When MgHg<sub>2</sub>Be<sub>2</sub>Te<sub>5</sub> (R3m) (at 3 GPa) is calculated with r²SCAN, the m<sub>h</sub>* (harmonic average over directions) is 0.327 m_e.
We ran r2SCAN+rVV10 on MgLa2ZrO6 (R-3) (+0.5% biaxial strain in the (0001) plane) and found that its m<sub>h</sub>* (harmonic average over directions) is 1.131 m_e, its strain-induced change in total energy is 0.615 meV per atom and its mean in-plane stress (negative in compression) is 1.821 GPa.